First-principles data

alpha-Sn (uniaxial [001] strain of -1.6%) was studied in PBE+D3(BJ), where its electronic DOS in a window of about ±0.2 eV centered on the Fermi energy equals 0.063 states/eV per atom, its strain energy equals 1.106 meV per atom and its uniaxial tensile stress (negative in compression) equals -0.613 GPa.
Within DFT-PBEsol, LaLuCO [R3m, #160] (uniaxial [0001] strain of -3%) is found to have an atomic volume of 15.8 Å³ per atom.
Within PBE+D3(BJ), SnO [Pmn21, #31] (shear strain of +1.5% between the [001] and [100] directions) is found to have an average nearest-neighbor distance of 2.153 Å, a minimum first-shell coordination distance d_min of O of 2.153 Å and a longest O–neighbour distance in the first coordination sphere of 2.170 Å.
B2 NiAl (uniaxial [110] strain of +2%) was studied in r2SCAN+rVV10, where its electronic DOS in a window of about ±0.2 eV centered on the Fermi energy equals 0.419 states/eV per atom and its ⟨vF⟩ equals 7.027 10⁵ m/s.
ZrTa2C3 [Immm, #71] was studied in vdW-DF-cx, where its electronic DOS in a window of about ±0.4 eV centered on the Fermi energy equals 0.284 states/eV per atom.
Within DFT-r2SCAN, In2GaAlO6 [Cm, #8] (ε_biax = -2.4% in the (100) plane) is found to have a longest Al–neighbour distance in the first coordination sphere of 1.823 Å and a relative change in the (100) interplanar spacing of 2.602 %.
Within GFN1-xTB (tight binding), Co2NiSi6 [I4/mmm, #139] (ε_biax = +2% in the (100) plane) is found to have a strain energy of 5.168 meV per atom and an average in-plane normal stress (+ tensile, − compressive) of 2.879 GPa.
HfTiRu2O8 [P2/m, #10] (uniaxial [100] strain of +2.4%) was studied in DFT-PBEsol, where its strain energy equals 2.242 meV per atom and its uniaxial tensile stress (negative in compression) equals 2.985 GPa.